crystal  space group  system  method  remark  result  lab value
CSi2  #12  -  PBE  -  DOS at the Fermi level 0.196 states/eV per atom  -
rhombohedral BiFeO3  R3c  +1.2% biaxial strain in the (0001) plane  WC  -  net magnetic moment μ 0.00 Bohr magnetons per atom  BiFeO3 (perovskite): saturation moment per atom 0.01 μB (in a saturating field, 5 K, weak ferromagnetism of canted antiferromagnet, epitaxial film, SQUID magnetometry)
SnC3O8  #65  -  LAK  doubtful: the gap is so narrow that the bands may be crossed or inverted  calculated smallest direct gap 0.358 eV  -
In2NP  #160  -  r²SCAN  -  D_calc 5.588 g/cm³; ⟨dNN⟩ 2.276 Å; unit-cell parameter a 3.842 Å; unit-cell edge length c 19.16 Å; mean first-shell distance at the In site 2.266 Å  -